amorphous La2Si2O7, reaction La-O + H2O → La-OH + H-O of one molecule with one La-O bond, mean over 3 typical bonds; r2SCAN on r2SCAN+rVV10 geometries (remark: the same calculation in r2SCAN+rVV10 missed its lab check on reaction energies; a learned potential made the glass; the search is unsure in glasses with a metal; many such bonds gave no path; at some sites the attacked bond doesn't fully break); reaction energy relative to the gas-phase molecule and the pristine glass (negative = exothermic) 0.06 eV
amorphous In-Zn oxide (In:Zn = 1:1), Zn atom (with a share of the trapped electrons; neighbours O at 1.97, 2.03 and 2.11 Å; nearest metal In at 2.73 Å; 2.41 Å from the defect) at interstitial H (charge -1; as a hydroxyl; nearest metals Zn at 2.4 Å, Zn at 2.5 Å, In at 2.5 Å, In at 2.6 Å and In at 2.7 Å); DFT (r2SCAN) (remark: a learned potential made the glass; it may ionize in a larger cell; metals trap two of the electrons, and in HSE06 such forms are almost never as stable as charge +1; includes a lasting rearrangement of the glass); gain ΔN_s in sphere-integrated s-state occupation, referenced to the same atom in the defect-free system 0.05
glassy InGaZnO₄, Zn atom (bonded to 5 O; 3.93 Å from the defect) at interstitial H (charge +1; as a hydroxyl; nearest metals Zn at 2.2 Å, In at 2.6 Å, Ga at 2.7 Å, In at 2.8 Å and Ga at 2.9 Å); DFT (r2SCAN) (remark: not checked against measurements; a learned potential made the glass; without the cell's charged background, about 0.2 eV higher per unit of positive charge; with the core hole its sign may differ); initial-state chemical shift of the Zn 1s binding energy from its mean in the defect-free film -0.31 eV; initial-state ΔBE(Zn 1s) vs. the same atom without the defect -0.07 eV
180-degree domain wall lying in (010) in ferroelectric Pca21 HfO₂, with the tetragonal pattern kept and the polar layers shifted by half a cell, strained across the polar axis by 0% along a and +3% along b; r2SCAN+rVV10 (remark: not checked against measurements); calculated E_gap (of a single domain, on the supercell's k-mesh) 4.9 eV; calculated E_gap (with the walls, on the supercell's k-mesh) 4.9 eV; ΔE_v (relative to single domain) 0.04 eV; conduction band offset relative to a single domain 0.01 eV
(2×1) phase of H-covered Ge(001), reaction GaCl3(g) + H* → GaCl2* + HCl(g) (exchange with a surface group; the two bonds swap partners) at a surface Ge atom, 2.56 nm² cell; r2SCAN+rVV10; interatomic distance of the newly created Ga-Ge bond in the reaction product 2.39 angstrom
α-quartz SiO₂ (#154), Hf incorporated on the Si sublattice paired with a H interstitial defect, charge 0, spin 1/2, about C1 symmetry, nucleus: O with 2 Si at 1.61 Å, 2.53 Å from the atom with the most spin; DD-PBE0 on HSE06 geometries (remark: this charge is never the stable one); isotropic hyperfine interaction with the oxygen-17 nucleus -4.68 MHz; ¹⁷O dipolar hyperfine coupling T (A∥ = a_iso + 2T) -2.81 MHz; ¹⁷O quadrupole coupling constant -5.57 MHz; ∫(ρ↑ − ρ↓) dV over the atom's Voronoi cell 0.013 electrons
hexagonal Os (#194), freestanding 1.16-nm-diameter nanowire oriented along the [101̄0] direction, 36 atoms per repeat; DFT (r2SCAN) (remark: magnetic here, unlike the bulk, perhaps spuriously); average relaxation-induced bond strain with respect to the ideal as-cut geometry -1.6 %; maximum internuclear distance across the wire 10.6 angstrom
cubic Rh (#225), Zr_Rh at the 1/2⟨110⟩ edge dislocation, Burgers vector 1/2⟨110⟩, line along ⟨112⟩, glide plane (111), one defect per 9.3 Å of line; RPBE on PBEsol geometries (remark: the same calculation in r2SCAN missed its lab check in other metals); defect–dislocation binding energy, positive for attraction 0.65 eV
amorphous indium gallium oxide with an atomic In:Ga ratio of 3:1, O atom (bonded to 3 In; 3.71 Å from the defect) at interstitial H (charge -1; as a hydroxyl; nearest metals In at 2.7 Å, In at 2.7 Å, In at 2.7 Å, In at 2.8 Å and In at 2.9 Å); DFT (r2SCAN) (remark: such values missed their lab check; a learned potential made the glass; it may ionize in a larger cell; metals trap two of the electrons, and in HSE06 such forms are almost never as stable as charge +1); oxygen-17 quadrupolar coupling C_Q 4.81 MHz; asymmetry parameter η of the electric field gradient tensor 0.53
gas-phase reaction [InH2(SMe)]2 → 2 InH2(SMe); a collision-limit estimate on ωB97M-V//PBE0-D3(BJ) (remark: not checked against measurements); upper-bound log10 k(p→∞) at 200 °C, with k in s⁻¹ 1.8; upper-bound log10 k(p→∞) at 300 °C, with k in s⁻¹ 4.8; upper-bound log10 k(p→∞) at 400 °C, with k in s⁻¹ 6.9
cubic Mo (#229), B atoms dispersed at random in the lattice interstices, 12.0 per 100 lattice sites; DFT (PBEsol); g(E_F), electronic density of states per atom at the Fermi level 0.68 states/(eV atom)
a-InGaZnO (In:Ga:Zn = 1:1:2), O atom (bonded to 2 In and 1 Ga; to 2 In, 1 Ga and 1 Zn without the defect; 2.78 Å from the defect) at an O vacancy holding one H (charge +1; as H on metal; the missing O was bonded to 1 In, 1 Ga and 2 Zn; nearest metals Zn at 2.0 Å, Zn at 2.0 Å, In at 2.2 Å, Ga at 2.5 Å and Zn at 3.4 Å); DFT (r2SCAN) (remark: not checked against measurements; a learned potential made the glass; without the cell's charged background, about 0.2 eV higher per unit of positive charge; with the core hole its sign may differ); initial-state chemical shift of the O 1s binding energy from its mean in the defect-free film 0.10 eV; initial-state ΔBE(O 1s) vs. the same atom without the defect 0.26 eV
isolated neutral Zn–Se diatomic system, lowest electronic state found, classical scattering by the repulsive part of the potential, by centre-of-mass energy; scalar-relativistic ωB97M-V (remark: not checked against measurements); transport cross section at 100 eV 3.68 Å²; transport cross section at 300 eV 2.34 Å²; transport cross section at 1000 eV 1.33 Å²; transport cross section at 3000 eV 0.679 Å²
Si(001)-2×1 with H termination, reaction SiH3CH3(g) + H* → SiH2CH3* + H2(g) (exchange with a surface group; the two bonds swap partners) at a surface Si atom, 2.36 nm² cell; transition-state theory on HSE06-D3(BJ)//r2SCAN+rVV10 with a CCSD(T) cluster correction (remark: not checked against measurements); base-10 logarithm of the forward reaction rate (s⁻¹ per vacant site) for the gaseous reactant at 1 Torr and 400 °C -16.1; base-10 logarithm of the forward reaction rate (s⁻¹ per vacant site) for the gaseous reactant at 1 Torr and 600 °C -11.8; base-10 logarithm of the forward reaction rate (s⁻¹ per vacant site) for the gaseous reactant at 1 Torr and 800 °C -9.0; base-10 logarithm of the forward reaction rate (s⁻¹ per vacant site) for the gaseous reactant at 1 Torr and 1000 °C -7.1; decadic logarithm of the unimolecular rate constant (s⁻¹) for reaction of the adsorbed complex at 400 °C -7.8; decadic logarithm of the unimolecular rate constant (s⁻¹) for reaction of the adsorbed complex at 600 °C -3.1
gas-phase reaction Ga(tBu)3 + HF → Ga(tBu)2F + isobutane; transition-state theory on r2SCAN-D4//PBE0-D3(BJ) (remark: not checked against measurements; the barrier from the reactants' complex may be much higher); log10(k′/s⁻¹), with k′ the pseudo-first-order rate constant at 100 Pa co-reactant and 200 °C 3.7; log10(k′/s⁻¹), with k′ the pseudo-first-order rate constant at 100 Pa co-reactant and 300 °C 3.5; log10(k′/s⁻¹), with k′ the pseudo-first-order rate constant at 100 Pa co-reactant and 400 °C 3.4
wurtzite AlN with Y on 4.17% of the cation sites, stress-free, one quasi-random Al46Y2N48 cell, uniform polarization reversal through the layered hexagonal structure; HSE06 on r2SCAN+rVV10 geometries; calculated E_gap (at the transition state) 4.4 eV
the gas-phase reaction SiMe3Br → SiMe2Br + Me; ωB97M-V//PBE0-D3(BJ); bond dissociation enthalpy, ΔH_298 394.1 kJ mol⁻¹; ΔG (298 K, 1 bar) 342 kJ mol⁻¹; ΔG (500 K, 1 bar) 307 kJ mol⁻¹; ΔG (700 K, 1 bar) 272 kJ mol⁻¹
O at the Ir(111)/α-Al₂O₃(0001) coincidence interface with Al-terminated α-Al₂O₃, one solute atom per 0.77 nm², matched at 3:1 surface cells, rotated by 30°, Al2O3 strained by -1.1% and -1.1%; DFT (r2SCAN) (remark: this method missed its lab check; an idealized interface, with no sites tried inside the Al2O3; the cell's two interfaces act on each other across the thin layer); Rice-Wang change in cleavage work per impurity atom (negative when embrittling), impurity left on the Ir side of the cleaved interface -2.00 eV; work of separation with solute minus that without, per area (solute on the Ir side of the fracture) -0.42 J/m^2
rock-salt MgO with 8 Sr for Mg in 16 formula units, one quasi-random cell, stress-free, space group P1, pseudocubic axes a ≤ b ≤ c; DFT (PBEsol) (remark: the same calculation in PBEsol on the r2SCAN+rVV10 structure missed its lab check); electronic contribution to the permittivity along a 3.65; high-frequency dielectric constant along b 3.63; ε^∞_cc 3.63
dissociation of gaseous W(C₆H₆)(CO)₂ into W(CO)₂ and C₆H₆; r2SCAN-D4//ωB97X-D3(BJ) (remark: not checked against measurements); bond dissociation energy at 0 K 3.40 eV
amorphous In-Ga-Zn oxide (In:Ga:Zn = 1:3:2), O atom (neighbours Ga at 1.80 Å (which has 4 O), Ga at 1.83 Å (4 O), Ga at 2.34 Å (5 O); 2.99 Å from the defect) at an O vacancy (charge +2; the missing O was bonded to 1 Ga and 2 Zn; nearest metals Zn at 2.4 Å, Zn at 2.6 Å, Ga at 2.8 Å, Ga at 3.4 Å and Ga at 3.4 Å), 1 eV broadening, energy scale calibrated to ZnO's measured peak; r2SCAN with a full core hole (remark: such values missed their lab check; a learned potential made the glass); E_onset (O K-edge, σ = 0.25 Mb) 531.79 eV; O K-edge XAS intensity-weighted average energy (IWAE, 528–548 eV) 538.78 eV; O K-edge XANES peak energy (peak 1 of 4) 533.4 eV; O K-edge XAS peak position (peak 2 of 4) 537.0 eV; photon energy at the 3rd of 4 O K-edge absorption maxima 539.0 eV; O K-edge XAS peak position (4th of 4 peaks) 544.8 eV
the gas-phase ion-pair formation e⁻ + Si(OMe)3(OEt) → Si(OMe)2(OEt)⁺ + OCH3⁻ + e⁻; r2SCAN-D4//ωB97X-D3(BJ) (remark: not checked against measurements); thermodynamic threshold energy at 0 K 9.68 eV
loss of H⁻ from BHI on gas-phase electron attachment to leave neutral BI; r2SCAN-D4//ωB97X-D3(BJ) (remark: not checked against measurements); thermodynamic threshold energy at 0 K 2.50 eV
gas-phase dissociative electron attachment e⁻ + TaCl4(OMe) → TaCl3(OMe)⁻ + Cl; B2GP-PLYP-D3(BJ)//ωB97X-D3(BJ) (remark: not checked against measurements); thermodynamic threshold energy at 0 K 2.53 eV